Simulation summary

1. GaAlPSb (space group #160), neutral antisite Al on the P sublattice (AlP), supercell size: 28 atoms, reference: pure elements: PBEsol energy of formation 1.99 eV
2. In6As5Sb (space group #6), neutral missing In atom (VIn) (site 5 of 6), supercell size: 24 atoms, reference: pure elements: BLYP+D3 (remark: doubtful: it includes the strain energy of another functional's geometry) energy of formation 2.81 eV
3. TaSi4C5 (space group #160), neutral missing C atom (VC) (site 2 of 5), supercell size: 40 atoms, reference: pure elements: r2SCAN energy of formation 1.14 eV
4. IrRh2Al3 (space group #65), neutral antisite Al on the Ir sublattice (AlIr), supercell size: 24 atoms, reference: pure elements: r2SCAN (remark: doubtful: it includes the strain energy of another functional's geometry) energy of formation 2.52 eV
5. Ga4Al4As3Sb5 (space group #1), neutral missing Ga atom (VGa) (site 2 of 4), supercell size: 32 atoms, reference: pure elements: PET-MAD-S 1.6 (machine-learned potential) energy of formation 2.69 eV
6. HfSn3O8 (space group #65), neutral interstitial H (H_i), supercell size: 24 atoms, reference: pure elements: PBE energy of formation 0.87 eV
7. TaNb2N3 (space group #187), neutral N self-interstitial (N_i), supercell size: 24 atoms, reference: pure elements: PET-OMAD-S (machine-learned potential) energy of formation 3.92 eV
8. Ba2ZrTiO6 (space group Fm-3m), neutral Ba vacancy, 40-atom cell, from the pure elements: MACE-MPA-0 (machine-learned potential) energy of formation 7.51 eV
9. Pt3Al (space group #140), neutral missing Pt atom (VPt) (site 1 of 2), 32-site supercell, μ_Pt at the Pt-rich limit: LDA (remark: doubtful: it includes the strain energy of another functional's geometry) energy of formation 2.37 eV
10. ScAuGe (space group #186), neutral antisite Sc on the Ge sublattice (ScGe), supercell size: 36 atoms, reference: pure elements: PBEsol energy of formation 1.97 eV
11. Ti3W3Sb2 (space group #155), neutral missing W atom (VW), supercell size: 32 atoms, reference: pure elements: r2SCAN (remark: doubtful: it includes the strain energy of another functional's geometry) energy of formation 1.37 eV
12. trigonal Se, neutral interstitial F (F_i), supercell size: 27 atoms, reference: pure elements: PBE+D3(BJ) (remark: doubtful) energy of formation -0.38 eV